Computed values

According to RPBE, boundary diffusion of Zn in hcp Ru along the (10-12)[1-210] symmetric tilt boundary (remark: the same calculation in r2SCAN missed its lab check) has a segregation energy relative to the most stable site in bulk Ru (negative = favourable) of -0.48 eV.